r²SCAN predicts that Co₃Ir₂Ni₂ (space group #12) has an average Bader volume per Co atom of 10.5 Å³, an average Bader volume per Ni atom of 10.5 Å³ and an average Bader volume per Ir atom of 15.5 Å³.

r²SCAN gives Sc2AgGa9 (space group P4/mmm) an unscreened plasma energy of the conduction electrons of 5.62 eV, a smallest principal Drude plasma energy ħω_p of 5.06 eV, an energy of the lowest plasmon mode of 14.27 eV, a −Re(ε)/Im(ε) at a wavelength of 633 nm of 0.71, a percentage of solar radiation absorbed by an opaque slab of 25 % and a T_lum (film thickness 10 nm) of 11 %.

r²SCAN gives Cs₃O₆Se₂Tl (space group #164) a ΔE_hull of 3 meV/atom, an E_coh per atom of 3.61 eV per atom, a crystal density of 4.96 g/cm^3 and an E_form (SOC) of -1.403 eV per atom.

r²SCAN gives CuNi₃Sn₄Y₂ (space group #115) a volume per atom of 19 A^3/atom.

r²SCAN gives GdCu(SeO3)2Cl (space group P-1) a heat of formation of -1.6 eV per atom.

r²SCAN gives Am₃N₁₁Si₆ (space group #100) a shortest Si–N bond length of 1.68 Å and a shortest Am–N bond length of 2.41 Å.

r²SCAN gives AlAu₄CaY₂ (space group #166) an Y 4d PDOS per atom integrated over occupied states of 2.3, an occupied Y 4d band centre relative to EF of -2.78 eV, an Au 5d PDOS per atom integrated over occupied states of 9.6, an occupied Au 5d band centre relative to EF of -4.99 eV, an Al 3p PDOS per atom integrated over occupied states of 2.6 and an occupied Al 3p band centre relative to EF of -3.10 eV.

HSE06 predicts that Ba₂Bi₂S₅ (space group #12) has a theoretical minimum direct band gap of 2.07 eV, a theoretical band gap in the presence of spin-orbit coupling of 1.29 eV and a theoretical smallest same-k valence-to-conduction gap with SOC of 1.31 eV.

r²SCAN predicts that AuLaNi₄ (space group #216) has a C_abs/V of a small sphere in water (400–700 nm) of 19 μm²/μm³ and a C_abs/V of a small sphere in water (700–1350 nm) of 3.8 μm²/μm³.

r²SCAN gives Ag₅BiS₅ (space group #12) a C_abs/V of a small sphere in water (400–700 nm) of 12 μm²/μm³ and a C_abs/V of a small sphere in water (700–1350 nm) of 14 μm²/μm³.

r2SCAN+rVV10 predicts that F₈O₂ReSb (space group #14) has an electron effective mass at 4° from the a axis of 25 mₑ.

r2SCAN shifted to the HSE06 gap predicts that O₉W₂Y₂ (space group #14) has a 589 nm refractive index for polarization 41° off the c-axis of 2.17, a n (E ∥ b, λ = 589 nm) of 2.20 and a real part of the refractive index at 589 nm with the electric field 23° off the a axis of 2.29.

r²SCAN predicts that CuZn₃Zr₂ (space group #194) has a net magnetization of 0.4 μB per atom.

r²SCAN predicts that AlScZn (space group #74) has an average Bader volume per Sc atom of 12.6 Å³, an average Bader volume per Zn atom of 21.0 Å³ and an average Bader volume per Al atom of 17.9 Å³.

r2SCAN+rVV10 predicts that arsenic triselenide (As₂Se₃) (space group #62) has an average Bader volume per As atom of 19.9 Å³ and an average Bader volume per Se atom of 28.3 Å³.

r2SCAN+U predicts that Zn2Cr2O7 (space group C2/c) has a transport spin polarization Pt of 100 %.